DFT results

We ran r²SCAN on Cr2Na2O6Sn (C2/m, #12) and found that its magnetization M is 0.55 μB/atom.

As measured, unstrained ThO2 (Fm-3m) has an electronic permittivity of 4.3 (square of refractive index above lattice frequencies). As measured, unstrained ThO2 (fluorite, Fm-3m) has a refractive index of 2.15. We ran r²SCAN on ThO2 (Fm-3m) (-2% biaxial strain in the (001) plane) and found that its lowest zone-center optical phonon frequency (negative if imaginary) is 290.5 cm^-1, its average electronic part of the relative permittivity is 4.535, its orientationally averaged refractive index in the long-wavelength limit is 2.130 and its extraordinary minus ordinary refractive index is 0.035.

We ran PBEsol on Mo3Al5 (P4/mmm) (+4.5% shear strain between [110] and [001]) and found that its electronic DOS in a window of about ±0.2 eV centered on the Fermi energy is 0.690 states/eV per atom.

We ran MACE-MPA-0+D3(BJ) (machine-learned potential) on InN7Sc4Y2 (I4mm, #107) (remark: without LO-TO splitting) and found that its maximum zone-center phonon frequency (no LO-TO splitting) is 621 cm^-1.